* Ga2SSe2 [I41md], Al substituting for Ga, 1 in 12: RS-DDH computed maximum gap around the Fermi energy 3.203 eV, computed highest occupied to lowest unoccupied eigenvalue gap 3.203 eV